DFT results

Calculations on the initial uptake of bis(ethylcyclopentadienyl)ruthenium after the inhibitor benzenethiol (100 Pa; a layer with a one-molecule gap in each cell wherever it stays) on clean Cu(111) vs. SiOCH modelled as methylated a-SiO₂ with 2.8 Si-CH₃/nm² and 1.4 OH/nm² (at 10 Pa precursor) with transition-state theory on optB88-vdW//r²SCAN+rVV10 (no better than guessing on published processes) (remark: r2SCAN+rVV10 missed its lab check on sticking probabilities; first steps on ideal surfaces, not a film's selectivity; one patch of a glass that a learned potential made; the limits are for a further step that takes 1 s or no time; the slab may have a lower form; this approach missed its lab check on selectivity; uptake on Cu(111) may be too high; uptake on SiOCH may be too high) yield a lower limit of log10 of the uptake-rate ratio Cu(111)/SiOCH at 150 °C of -14.7 and a log10(uptake rate on Cu(111) / uptake rate on SiOCH) at 150 °C, upper limit of -11.0.